First-principles data

## Ti₆HfAl (P6̄m2), +0.5% biaxial strain in the (0001) plane
DFT (PBEsol) results
frequency of the lowest Γ-point optical mode (negative values denote imaginary frequencies): 89.67 cm^-1

## PbPtS₃Se (C2/m)
DFT (r2SCAN) results
formation energy: -0.3 eV per atom